DFT results

At the rev-vdW-DF2//r²SCAN+rVV10 level, the reaction 1/2 S2(g) → S(surface) on hexagonal 4H-SiC(11-20), initially bare, with S adsorbed at 3.7 per nm² (1.07 nm² cell) (remark: r2SCAN+rVV10 missed its lab check on metals) shows a mean reaction energy (from zero up to this coverage) of -2.41 eV and a mean reaction energy (from 0.9 per nm² up to this coverage) of -2.48 eV.
According to r²SCAN+rVV10, the ligand transfer F* + B(CH3)3 → CH3* + BF(CH3)2, which hands CH3 to a top La atom (originally bonded to 9 F) on LaF₃ (0001) (1.33 nm² cell) (remark: the saddle covers only a later part of the step) has a Bader charge of the reacting La atom at the transition state of 2.37 e, a Bader charge of the reacting F atom at the transition state of -0.86 e, a Bader charge of the reacting B atom at the transition state of 2.18 e and a Bader charge of the reacting C atom at the transition state of -0.46 e.
At the LAK on r²SCAN geometries level, an O atom (bonded to 4 In; 3.53 Å from the defect) at interstitial H (charge +1; as a hydroxyl; nearest metals Zn at 2.5 Å, In at 2.8 Å, In at 2.9 Å, In at 2.9 Å and In at 3.0 Å) in a-InGaZnO (In:Ga:Zn = 10:1:1) (remark: such values missed their lab check; a learned potential made the glass) shows a quadrupole coupling C_Q of ¹⁷O of 0.57 MHz.
According to HSE06, N on Si's site next to interstitial O in diamond cubic Si (space group Fd-3m) (net spin 0 μB at charge +1 and 1 μB at charge 0) (remark: one vibration describes it poorly; such barriers missed their lab check, and real ones can be far lower) has a classical capture barrier from the configuration-coordinate curves (hole capture at charge 0) of 0.00 eV and a Marcus capture barrier (hole capture at charge 0) of 0.01 eV.
At the PBEsol level, the band of the Cu-O stretch of O bonded to three Cu and Hf (mixed with the antisymmetric Hf-O stretch of O bonded to three Cu and Hf; the lower in wavenumber of 2 such; one mode per cell) at the reacting site after the step HfCl4 → HfCl3* + Cl* on bare Cu2O(111) (1.2 nm² cell) (remark: such values missed their lab check in r2SCAN+rVV10; another termination may be more stable; the product may have lower forms) shows a harmonic wavenumber of 641 cm-1.
At the LAK on r²SCAN geometries level, Br-doped cubic ZnS (F-43m) with 1.56% of the S sites substituted (4.0×10²⁰ cm⁻³) (periodic array of neutral dopants, at the undoped r2SCAN lattice, no spin-orbit coupling) (remark: not checked against measurements) shows a Fermi level above the conduction band edge of 0.672 eV.
At the one-shot HSE06 on r²SCAN+rVV10 orbitals and geometries level, a free-standing (111) film of 6 cation layers cut from cubic (fluorite, Fm-3m) CeO2 (1×2 cell, bare, doped with 2 Gd for Ce and 1 O vacancy per 102 Å² cell, dopants in the second cation layer) (remark: not checked against measurements; the k-mesh can miss a band edge; 4f levels left out) shows an ionisation energy (face near the dopants) of 6.73 eV and an ionisation energy (far face) of 7.18 eV.
According to HSEsol, a defect pair of Li incorporated on the Ga sublattice and As incorporated on the N sublattice (LiGa–AsN) in hexagonal GaN (in its lowest form at each charge) (remark: not checked against measurements) has a lowest principal value of the elastic dipole (positive if it expands the crystal) (charge -1, Fermi level at the valence band top) of 11.8 eV, a middle principal value of the elastic dipole (positive if it expands the crystal) (charge -1, Fermi level at the valence band top) of 19.9 eV and a highest principal value of the elastic dipole (positive if it expands the crystal) (charge -1, Fermi level at the valence band top) of 19.9 eV.
At the r²SCAN molecular dynamics level, the recoil ejection of HfF from the surface of rearranged form of bare monoclinic HfO2(001), then modified (O replaced by 2 F: 11.4 per nm²) (kick along the outward normal to the group HfF as a whole with ligands that it shared with its neighbours, which has 2 Hf-O, 4 Hf-F and 1 F-Hf bonds to the surface and whose Hf lies 1.22 Å below the highest atom, 1.06 nm² cell at 0 K, one trajectory after a recoil of 20.23 eV) (remark: may be off, as the trajectory didn't conserve energy well) shows a gain in potential energy (at 131.63 fs) of 11.41 eV, a gain in potential energy (at 159.53 fs) of 12.18 eV, a gain in potential energy (at 192.32 fs) of 11.55 eV, a gain in potential energy (at 231.48 fs) of 14.53 eV, a gain in potential energy (at 271.25 fs) of 13.08 eV and a gain in potential energy (at 310.25 fs) of 14.76 eV.
At the r²SCAN+rVV10//rev-vdW-DF2 level, HCOOH(ads) → CHOH(ads) + O(ads) on acetylacetonate-covered Ir(111) (3.1 ligands/nm²) (1.61 nm² cell, acac: acetylacetonate) (remark: the same calculation in rev-vdW-DF2 missed its lab check on clean surfaces' barriers; the layer has a lower arrangement that the search missed; counts from the reactant's rearranged layer; the top may be too high, as its layer is in a higher form than the reactant's; the search may have missed a lower arrangement of the layer; it binds differently on the clean surface; the clean surface's cell may differ in width) shows an energy of the transition state less that on the clean surface, both relative to the gas of 0.84 eV.
At the HSE06-D3(BJ)//r²SCAN+rVV10 level, the etch step (*O)3SiCl + HCl(g) + H2O(g) → (*O)2SiCl2 + *OH + H2O(g) (HCl breaking the Si-O back bond, with H2O as the proton's relay) on hydroxylated (101) face of α-cristobalite (SiO₂) bearing 4.9 Q³ silanols per nm² (1.63 nm² cell) (remark: r2SCAN+rVV10 missed its lab check on barriers; a higher saddle may lie on the way; a lower path may exist) shows a transition-state energy (relative to the separated reactants) of 0.91 eV and a reverse barrier (from the adsorbed products) of 0.35 eV.
At the DD-RSH-CAM level, interstitial Ta in B-Nb2O5 (space group C2/c) (remark: a lower state may be missing; spin-orbit coupling matters here, and is left out; less sure for a partly filled d or f shell; an unsure finite-size correction; the guest may have taken a host atom's site; this method missed its lab check) shows a transition level below conduction band (+5/+3) of 0.78 eV.
At the r²SCAN+rVV10 level, a capacitor stack at 0 V (film: wurtzite Ga₀.₆₇Sc₀.₃₃N (0001), both electrodes: B-terminated TiB₂ (0001)) (8 cation planes thick, ordered alloy with zigzag chains of the rarer cation, AlB2-type TiB2 strained to fit the film, single domain, planes counted from the interface that the polarization points away from) (remark: not checked against measurements; the electrode is strained by up to 5.3%; an electrode reconstructed; an interface reacted) shows an out-of-plane polar cation-anion offset in cation plane 1 of 1.27 Å, an out-of-plane polar cation-anion offset in cation plane 2 of 0.59 Å, an out-of-plane polar cation-anion offset in cation plane 3 of 0.61 Å, an out-of-plane polar cation-anion offset in cation plane 4 of 0.61 Å, an out-of-plane polar cation-anion offset in cation plane 5 of 0.60 Å and an out-of-plane polar cation-anion offset in cation plane 6 of 0.60 Å.
At the RPBE on r²SCAN geometries level, Ga incorporated on the Ni sublattice (GaNi) in Ni₂Si (space group Pnma) (the lowest of the inequivalent sites) (remark: not checked against measurements) shows a solution energy (against bulk Ga and bulk Ni) of 1.63 eV.
According to r²SCAN+rVV10, one NH3 molecule in amorphous GeSe2 (at one cell's bottleneck, in a ring of 10 Ge and 10 Se atoms, centred 2.37 Å from the nearest atom of the undisturbed glass, closest contact N to Se 2.65 Å) (remark: a learned potential made the glass; the top is approximate, as no saddle converged) has a length of the hop over the barrier of 3.4 Å, a largest net move of an atom of the glass in the hop over the barrier of 0.4 Å, a barrier of that single hop from its shallower side (at coarser settings) of 0.07 eV and a barrier of that single hop from its deeper side (at coarser settings) of 0.53 eV.
At the RPBE-D3(0) on r²SCAN+rVV10 geometries level, one Se atom on a free-standing trigonal-prismatic (1H) WS₂ monolayer with one missing S in each face at the closest possible spacing (remark: r2SCAN+rVV10 missed the one such barrier measured; bonds of the sheet break open; assumes that the spin changes freely; partly strain, at r2SCAN+rVV10's lattice constant) shows a barrier to pass through the sheet from where it lands of 4.47 eV.
According to r²SCAN+rVV10 on rescaled rev-vdW-DF2 geometries, tungsten replacing one silicon atom 0.5 Å beneath the C54-phase TiSi₂(131) surface terminated by silicon and titanium (axes a < b < c) (remark: the same calculation in rev-vdW-DF2 missed its lab check on pure metals) has a substitution energy (W taken from solid W, Si returned to solid Si) of 1.26 eV and a segregation energy (from the like site 4.6 Å deep, negative if this site is favored) of -0.84 eV.
At the rev-vdW-DF2 level, the reaction Co(iPr-amd)2* → Co(CH3CH(CH2)NC(CH3)NCH(CH3)CH3)(iPr-amd)* + H* on Co/Si-terminated CoSi(100) precovered with 14.1 Si per nm² (1.56 nm² cell, iPr-amd: N,N'-diisopropylacetamidinate) (remark: this method missed its lab check on clean surfaces' barriers; the surface itself rearranges; the clean surface was searched harder than the layer; DFT didn't follow the whole path; it binds differently on the clean surface) shows an energy of the transition state less that on the clean surface, both relative to the gas of 3.67 eV.
At the collision-limit rate theory on PBE0-D3(BJ)//ωB97X-D3(BJ) level, gas-phase ligand exchange between TiHCl₃ and BH₃ to form TiH₂Cl₂ and BH₂Cl (remark: not checked against measurements; no saddle was found, and the real rate may be far lower; the pair may be trapped as a complex) shows a log10 of an upper bound on the rate constant in cm³ molecule⁻¹ s⁻¹ (100 °C, high-pressure limit) of -21.8, a log10 of an upper bound on the rate constant in cm³ molecule⁻¹ s⁻¹ (200 °C, high-pressure limit) of -18.9, a log10 of an upper bound on the rate constant in cm³ molecule⁻¹ s⁻¹ (300 °C, high-pressure limit) of -17.0 and a log10 of an upper bound on the rate constant in cm³ molecule⁻¹ s⁻¹ (400 °C, high-pressure limit) of -15.6.
At the PBEsol on rescaled r²SCAN geometries level, brittle cleavage along a (111) sheet of Bi solutes occupying Cu lattice sites in Cu (space group Fm-3m) (6.03 Bi per nm² or 1 per 3 primitive cells of the plane, neutral cell, cut between atomic planes 2.06 Å apart) (remark: not checked against measurements; the guests by themselves already part the crystal) shows a change in the rigid work of separation per Bi atom (from the pure crystal's) of -2.18 eV, a peak traction (in rigid separation, estimated at r2SCAN's peak opening) of 7.52 GPa and a relative change in the peak traction (from the pure crystal's, estimated at r2SCAN's peak opening) of -68.3 %.
According to RPBE on r²SCAN+rVV10 geometries, an MFM capacitor at 0 V (ferroelectric: tetragonal P4mm PbZr₀.₅Ti₀.₅O₃ (001), both electrodes: V (001)) (16 cation planes thick, ending in (Zr,Ti)O2 below and PbO above, ordered alloy, bcc V strained to fit the film, single domain, polarized away from the top interface) (remark: not checked against measurements; the electrode is strained by up to 5.3%; an interface reacted; carriers spilled into the film in r2SCAN+rVV10, so barriers and fields reflect a pinned band edge, not the interface) has an out-of-plane electric field in the film (negative if it opposes the polarization) of -4.3 MV/cm.
At the RPBE//rev-vdW-DF2 level, Ru(acac)2(CO)2 adsorbed on Al-terminated RuAl(100) precovered with 2.5 CH3 per nm² (1.61 nm² cell, acac: acetylacetonate) (remark: the same calculation in rev-vdW-DF2 missed its lab check on clean surfaces) shows an adsorption energy (negative if bound) of -1.70 eV and a change in adsorption energy from the clean surface (positive if weaker) of 0.50 eV.
According to HSE06 on r²SCAN geometries, an In atom (bonded to 5 O and 1 H; to 6 O without the defect; 2.04 Å from the defect) at interstitial H (charge -1; as H on metal; nearest metals In at 1.9 Å, In at 2.0 Å, In at 2.8 Å, In at 3.0 Å and In at 3.3 Å) in amorphous In2O3 (remark: such values missed their lab check, which had only other elements; a learned potential made the glass; usually not the lowest form at this charge) has a quadrupole coupling C_Q of ¹¹⁵In of -224 MHz.
At the rev-vdW-DF2 level, CH₂OH(ad) on a Mo(110) slab preloaded with 2.3 acac ligands per nm² (1.75 nm² cell, acac: acetylacetonate) (remark: this method missed its lab check on clean surfaces; the layer has a lower arrangement that the search missed; the clean surface's cell may differ in width) shows a change in adsorption energy from the clean surface (positive if weaker) of 0.38 eV.
According to HSE06, Bi incorporated on the Zn sublattice (BiZn) in ZnTe (space group F-43m) (in its lowest form at each charge) (remark: not checked against measurements) has a transition level above the valence band top at a hydrostatic volume change of -1.5% (0/-1) of 1.785 eV, a transition level above the valence band top at a hydrostatic volume change of +1.5% (0/-1) of 1.765 eV, a transition level above the valence band top at -2% biaxial strain in the (001) plane in the most favourable orientation (0/-1) of 1.695 eV, a transition level above the valence band top at +2% biaxial strain in the (001) plane in the most favourable orientation (0/-1) of 1.643 eV, a transition level above the valence band top at -1% strain under uniaxial stress along [110] in the most favourable orientation (0/-1) of 1.728 eV and a transition level above the valence band top at +1% strain under uniaxial stress along [110] in the most favourable orientation (0/-1) of 1.746 eV.
At the RPBE//rev-vdW-DF2 level, SiH₂Cl₂ adsorbed on a silicon-terminated TaSi₂(10-12) slab precovered with 15.7 fluorine atoms per nm² (1.53 nm² cell) (remark: the same calculation in rev-vdW-DF2 missed its lab check on clean surfaces; the surface itself rearranges; the layer rearranges into a lower form than its reference; it may split as it lands; an adsorbed state may be short-lived; the search may have missed a lower arrangement of the layer; may include a further rebuilding of the surface; it binds differently on the clean surface) shows a change in adsorption energy from the clean surface (positive if weaker) of 0.14 eV.
According to HSE06 on r²SCAN+rVV10 geometries, wurtzite ZnO doped with 4.17% Co on the cation sites (stress-free, one quasi-random Zn46Co2O48 cell, lowest unconstrained path found for polarization reversal in 48 formula units) (remark: not checked against measurements; a structure has almost no gap, so the k-mesh may be too coarse) has a switching barrier of 55.1 meV per formula unit.
At the r²SCAN ΔSCF on r²SCAN+rVV10 geometries level, a surface O atom (bonded to H and Zn, and to Si of the adsorbate; donating an H bond to O; 0.7 Å above the adsorbate-free surface's top heavy atom) beside intact adsorbed SiH4 on hydroxylated wurtzite ZnO(0001) surface with 5.6 OH per nm² in bridge sites (coverage 0.92 per nm²) (remark: its lab check passed, but had no case like this; the slab has an unscreened polarization field; at best metastable, as a reacted form is lower; a bond of the surface opens) shows a final-state (screening) part of the O 1s shift (relative to the substrate's own line) of 1.15 eV.
According to harmonic transition-state theory on rev-vdW-DF2, the dissociation of adsorbed SiI₂CH₃ to adsorbed CH₃ and SiI₂ on Sc/Si-terminated ScSi(010) (c < a < b setting) (remark: this method missed its lab check on barriers; only an estimate, as no saddle converged; a reactant or product has no intact minimum; further bonds break past the saddle) has a log10 of the forward rate constant in s⁻¹ (200 °C) of 8.8, a log10 of the forward rate constant in s⁻¹ (300 °C) of 9.5 and a log10 of the forward rate constant in s⁻¹ (400 °C) of 10.0.
According to r2SCAN, a defect pair of a Ga vacancy and Mg incorporated on the Ga sublattice (VGa–MgGa) in β-Ga₂O₃ (space group C2/m) (on the Ga site with 4 O neighbours at a mean 1.84 Å and the Ga site with 6 O neighbours at a mean 2.00 Å, net spin 2 μB at charge -2 and 1 μB at charge -3, in a metastable form at charge -3) (remark: the pair isn't bound at some charges; its two charges lie on unlike sites; such energies were too low in their lab check) has a vertical emission energy if radiative (electron capture at charge -2) of 0.27 eV and a vertical photoionization energy (electron release from charge -3) of 2.20 eV.
According to r2SCAN, interstitial carbon near the interface of nitridated SiO₂ on 4H-polytype SiC(11-20) (0.9 Å into the 4H-SiC from interface 2, bonded to 1 O at charge +2, bonded to 1 N + 3 Si at charge -2) (remark: one site in one model; shallow levels aren't counted) has a stable charge with the Fermi level at the VBM of 4H-SiC of 1 e and a stable charge with the Fermi level at the CBM of 4H-SiC of -1 e.
At the PBEsol on HSE06 geometries level, an O vacancy (charge 0; 2.8 Å into the amorphous ZrO2 from the interface; nearest its centre are O at 1.5 Å, O at 1.6 Å and Zr at 1.6 Å) in a stack of all-amorphous ZrO₂-on-SiO₂ stack (remark: atoms' shifts narrowly missed their lab check; one small model of the interface; includes a wider rearrangement of the stack; atoms move off their sites) shows an initial-state O 1s binding-energy shift caused by the defect (one atom 1.5 Å from the defect's centre) of -0.29 eV, an initial-state O 1s binding-energy shift caused by the defect (one atom 1.6 Å from the defect's centre) of 0.10 eV, an initial-state Zr 3d binding-energy shift caused by the defect (one atom 1.6 Å from the defect's centre) of -0.27 eV, an initial-state Zr 3d binding-energy shift caused by the defect (one atom 2.3 Å from the defect's centre) of -0.40 eV, an initial-state O 1s binding-energy shift caused by the defect (one atom 2.3 Å from the defect's centre) of 0.23 eV and an initial-state O 1s binding-energy shift caused by the defect (one atom 2.5 Å from the defect's centre) of 0.09 eV.